{"compound": "diamond cubic Si", "space_group": "Fd-3m", "system": "interstitial Fe next to interstitial H, charge +2, spin 3/2, about Cs symmetry, nucleus: Si with 4 Si at 2.35 to 2.39 Å and 1 Fe at 2.81 Å, 2.81 Å from the atom with the most spin", "method": "r2SCAN on HSE06 geometries", "Voronoi atomic spin population ρ [electrons]": -0.011}